Calculated properties

formula & symmetry & system & method & remark & result \\
\hline
orthorhombic zirconium dioxide & Pca2₁, No. 29 & Crᵢ center & hybrid DFT (HSE06) & this charge state isn't settled & d_min(Cr–O), q = -1 1.95 angstrom \\
Aurivillius-phase SBT & Cmc2₁, No. 36 & Crᵢ center & DFT (r2SCAN) & - & d_min(Cr–O), q = +6 1.64 angstrom; d_min(Cr–O), q = +5 1.63 angstrom; d_min(Cr–O), q = +4 1.74 angstrom; d_min(Cr–O), q = +3 1.85 angstrom; d_min(Cr–O), q = +2 1.94 angstrom; d_min(Cr–O), q = +1 1.94 angstrom \\
rhombohedral PZT 50/50 & R3m, No. 160 & Cr_Pb center, substitutional site 3a, coordination number 9 with O ligands, mean bond length at the site 2.77 Å & DD-RSH-CAM & this charge state isn't settled & d_min(Cr–O), q = +3 1.51 angstrom; magnitude of the Cr displacement from its lattice site for defect charge +3 1.07 angstrom; d_min(Cr–O), q = +1 1.83 angstrom; magnitude of the Cr displacement from its lattice site for defect charge +1 0.84 angstrom; d_min(Cr–O), q = 0 2.00 angstrom; magnitude of the Cr displacement from its lattice site for defect charge 0 1.29 angstrom \\